Q: What does GGA-PBEsol give for a Eu_Sr center in MgCa3Sr (space group #221) (sublattice concentration 1/6)?
A: The mean distance from the doped site to its 14 nearest neighbours is 3.857 Å and the change in volume per atom is -1.015 %.

Task: estimate the r²SCAN result for a Ta_Nb center in A15 niobium-tin (sublattice concentration 1/24) (remark: doubtful: the cells may differ in a second way, such as a distortion that only some of them made, so their differences needn't come from the stated change).
Answer: mean distance from the doped site to its 14 nearest neighbours 3.069 Å